Compound  Space group  Case  Method  Result
rhombohedral Pb₄S₃Te  R3̄m  -  LDA  calculated bandgap energy 0.40 eV
BaLaFe2O6  Fm-3m  spins alternating (111) planes  GGA-PBEsol  near-Fermi-level density of states (DOS, window half-width ≈ 0.2 eV) 0.299 states/eV per atom; largest local spin magnetic moment μ_spin 3.210 Bohr magnetons; total energy with respect to the ferromagnetically initialised solution 264.9 meV per Fe atom
monoclinic IrNi₃Ge₂Si₂  Pm  under biaxial strain of +2% in the (001) plane  LDA  near-Fermi-level density of states (DOS, window half-width ≈ 0.2 eV) 0.295 states/eV per atom; elastic strain energy 8.687 meV atom⁻¹; mean biaxial stress (tension positive) 5.137 GPa
CoPtNi6Si8  Pm  -  GGA-PBEsol  near-Fermi-level density of states (DOS, window half-width ≈ 0.4 eV) 0.279 states/eV per atom
AgNi2Al  F-43m  -  GGA-PBE  near-Fermi-level density of states (DOS, window half-width ≈ 0.2 eV) 0.615 states/eV per atom; Fermi velocity averaged over the Fermi surface 5.344 10⁵ m/s
orthorhombic BaCaTi₂O₆  Imm2  -  GGA-PBEsol  formation enthalpy -3.21 eV per atom
orthorhombic Fe₂PtCo  Pmmm  -  SevenNet-l3i5 (machine-learned potential)  minimum optical phonon frequency ω_min at the Γ point (imaginary modes negative) 106.7 cm-1
Ta4NbN5  Amm2  -3% biaxial strain in the (001) plane, other dimensions held  CHGNet 0.3.0 (machine-learned potential)  elastic strain energy 53.68 meV atom⁻¹; mean biaxial stress (tension positive) -27.07 GPa
VS2  -  sheet, on the lattice of WS2  GGA-PBE  largest local spin magnetic moment μ_spin 1.155 Bohr magnetons
trigonal Ga₂Al₂N₃As  P3m1  in the unit cell of Ga₂Al₂N₃P  GGA-PBE  mean nearest-neighbour distance 1.991 Å; mean distance between the arsenic site and the 4 closest atoms 2.349 Å
tetragonal IrRhAl₂  P4/mmm  -  LDA  formation enthalpy -1.00 eV per atom
BaCaSn2O6  P4/mmm  -  GGA-PBEsol  average volume per atom 13.6 Å³/atom